DFT results

AM05 predicts that 2H-TaS2 (P63/mmc) has a density of states N(E) averaged over approximately E_F ± 0.2 eV of 0.738 states/eV per atom.

PBE predicts that a (001) film of W (about 14 Å thick) has a density of states N(E) averaged over approximately E_F ± 0.2 eV of 0.766 states/eV per atom.

PBE predicts that Ga replacing Si in 2H-SiC (1 in every 18 substituted) (remark: doubtful: it includes the strain energy of another functional's geometry) has a substitutional energy of 2.57 eV.

HSE06@PBE predicts that the (100) facet of theta-Al2O3 (17.4 Å slab) has a theoretical band-gap energy of 6.23 eV. In the lab, bulk Al2O3 (θ, C2/m) shows a band gap of 7.4 eV.